Simulation summary

Task: estimate the HSE06 result for Tl2CoMnO6 [P2_1/c] (carriers: electrons) (remark: without spin-orbit coupling).
Answer: electron mass in HSE06, in the lightest direction 0.29 mₑ, electron mass in HSE06, in the heaviest direction 0.31 mₑ, density-of-states mass of the electrons in HSE06 0.19 mₑ, assured density-of-states mass of the electrons in HSE06 0.19 mₑ, complexity factor of the electrons in HSE06 0.5 and assured complexity factor of the electrons in HSE06 0.5

Q: What does HSE06 give for InSbS3 [Pnma] (carriers: electrons)?
A: The electron mass in HSE06, in the lightest direction is 0.25 mₑ, the electron mass in HSE06, in the heaviest direction is 2.63 mₑ, the assured density-of-states mass of the electrons in HSE06 is 0.86 mₑ, the complexity factor of the electrons in HSE06 is 1.9, the assured complexity factor of the electrons in HSE06 is 1.9 and the least vertical distance from the electrons' band to the next, near its edge, in HSE06 is 0.08 eV.

Task: estimate the HSE06 result for MgAgP [F-43m] (carriers: electrons).
Answer: electron mass in HSE06, in the lightest direction 0.09 mₑ, electron mass in HSE06, in the heaviest direction 0.09 mₑ, assured density-of-states mass of the electrons in HSE06 0.08 mₑ, complexity factor of the electrons in HSE06 0.9, assured complexity factor of the electrons in HSE06 0.9 and least vertical distance from the electrons' band to the next, near its edge, in HSE06 2.92 eV

Task: estimate the HSE06 result for Zn4In3AlP4Te4 [R3m] (carriers: both).
Answer: electron mass in HSE06, in the lightest direction 0.12 mₑ, electron mass in HSE06, in the heaviest direction 0.16 mₑ, density-of-states mass of the electrons in HSE06 0.12 mₑ, assured density-of-states mass of the electrons in HSE06 0.12 mₑ, complexity factor of the electrons in HSE06 0.9 and assured complexity factor of the electrons in HSE06 0.9

Task: estimate the HSE06 result for Hg3Be4Te7 [C2] (carriers: both).
Answer: electron mass in HSE06, in the lightest direction 0.28 mₑ, electron mass in HSE06, in the heaviest direction 1.91 mₑ, density-of-states mass of the electrons in HSE06 0.95 mₑ, assured density-of-states mass of the electrons in HSE06 0.32 mₑ, complexity factor of the electrons in HSE06 3.4 and assured complexity factor of the electrons in HSE06 0.9

Task: estimate the HSE06 result for BePt2S3 [I-4m2] (carriers: both).
Answer: electron mass in HSE06, in the lightest direction 0.37 mₑ, electron mass in HSE06, in the heaviest direction 0.50 mₑ, assured density-of-states mass of the electrons in HSE06 0.70 mₑ, complexity factor of the electrons in HSE06 2, assured complexity factor of the electrons in HSE06 2 and least vertical distance from the electrons' band to the next, near its edge, in HSE06 1.47 eV

Task: estimate the HSE06 result for ZnInPTe [R3m] (carriers: both).
Answer: electron mass in HSE06, in the lightest direction 0.10 mₑ, electron mass in HSE06, in the heaviest direction 0.13 mₑ, density-of-states mass of the electrons in HSE06 0.10 mₑ, assured density-of-states mass of the electrons in HSE06 0.10 mₑ, complexity factor of the electrons in HSE06 0.9 and assured complexity factor of the electrons in HSE06 0.9

Q: What does HSE06 give for diantimony tritelluride [Pnma] (carriers: electrons)?
A: The electron mass in HSE06, in the lightest direction is 0.15 mₑ, the electron mass in HSE06, in the heaviest direction is 2.15 mₑ, the assured density-of-states mass of the electrons in HSE06 is 0.48 mₑ, the complexity factor of the electrons in HSE06 is 9.5, the assured complexity factor of the electrons in HSE06 is 2.6 and the least vertical distance from the electrons' band to the next, near its edge, in HSE06 is 0.00 eV.

Task: estimate the HSE06 result for BiInS3 [Pnma] (carriers: electrons).
Answer: electron mass in HSE06, in the lightest direction 0.33 mₑ, electron mass in HSE06, in the heaviest direction 1.31 mₑ, assured density-of-states mass of the electrons in HSE06 0.62 mₑ, complexity factor of the electrons in HSE06 1.1, assured complexity factor of the electrons in HSE06 1.1 and least vertical distance from the electrons' band to the next, near its edge, in HSE06 0.45 eV

Q: What does HSE06 give for LuZn2AuTe4 [R3m] (carriers: electrons)?
A: The electron mass in HSE06, in the lightest direction is 0.38 mₑ, the electron mass in HSE06, in the heaviest direction is 4.28 mₑ, the least vertical distance from the electrons' band to the next, near its edge, in HSE06 is 0.48 eV, the least vertical distance from the electrons' band to the next, near its edge, in HSE06, up to 5 eV is 0.48 eV and the limited density-of-states mass of the electrons in HSE06 is 1.71 mₑ.

Task: estimate the HSE06 result for hafnium oxysulfide [I4/m] (carriers: electrons).
Answer: electron mass in HSE06, in the lightest direction 0.89 mₑ, electron mass in HSE06, in the heaviest direction 1.28 mₑ, assured density-of-states mass of the electrons in HSE06 1.73 mₑ, complexity factor of the electrons in HSE06 1.9, assured complexity factor of the electrons in HSE06 1.9 and least vertical distance from the electrons' band to the next, near its edge, in HSE06 0.37 eV

Task: estimate the HSE06 result for LuCuZn2Te4 [R3m] (carriers: electrons).
Answer: electron mass in HSE06, in the lightest direction 0.33 mₑ, electron mass in HSE06, in the heaviest direction 2.37 mₑ, density-of-states mass of the electrons in HSE06 1.60 mₑ, assured density-of-states mass of the electrons in HSE06 1.60 mₑ, complexity factor of the electrons in HSE06 6.4 and assured complexity factor of the electrons in HSE06 6.4

Task: estimate the HSE06 result for orthorhombic bismuth sulphide (carriers: electrons).
Answer: electron mass in HSE06, in the lightest direction 0.56 mₑ, electron mass in HSE06, in the heaviest direction 1.02 mₑ, density-of-states mass of the electrons in HSE06 0.95 mₑ, assured density-of-states mass of the electrons in HSE06 0.95 mₑ, complexity factor of the electrons in HSE06 1.7 and assured complexity factor of the electrons in HSE06 1.7

Task: estimate the HSE06 result for ordered TlI0.5Cl0.5 [I-4m2] (carriers: electrons).
Answer: electron mass in HSE06, in the lightest direction 0.34 mₑ, electron mass in HSE06, in the heaviest direction 0.46 mₑ, assured density-of-states mass of the electrons in HSE06 0.72 mₑ, complexity factor of the electrons in HSE06 2.7, assured complexity factor of the electrons in HSE06 2.7 and least vertical distance from the electrons' band to the next, near its edge, in HSE06 0.48 eV

Q: What does HSE06 give for ScSbS3 [Pnma] (carriers: electrons)?
A: The electron mass in HSE06, in the lightest direction is 0.21 mₑ, the electron mass in HSE06, in the heaviest direction is 2.68 mₑ, the assured density-of-states mass of the electrons in HSE06 is 0.78 mₑ, the complexity factor of the electrons in HSE06 is 2.1, the assured complexity factor of the electrons in HSE06 is 2.1 and the least vertical distance from the electrons' band to the next, near its edge, in HSE06 is 0.10 eV.

Task: estimate the HSE06 result for Sr4Sb2Se [I-42d] (carriers: both).
Answer: electron mass in HSE06, in the lightest direction 0.16 mₑ, electron mass in HSE06, in the heaviest direction 0.83 mₑ, density-of-states mass of the electrons in HSE06 0.39 mₑ, assured density-of-states mass of the electrons in HSE06 0.39 mₑ, complexity factor of the electrons in HSE06 1.1 and assured complexity factor of the electrons in HSE06 1.1